DFT results

| Formula | Space group | System | Theory | Result |
|---|---|---|---|---|
| tetragonal intermetallic ScRuPtSn | I-4m2 | antimony incorporated on the tin sublattice (SbSn), 1 out of 8 | DFT-PBEsol | electronic density of states near the Fermi level (within about 0.4 eV) 0.312 states/eV per atom |
| orthorhombic tin zinc oxide Sn₂ZnO₃ | Pmn2₁ | - | DFT-PBEsol | formation energy per atom -1.25 eV atom⁻¹ |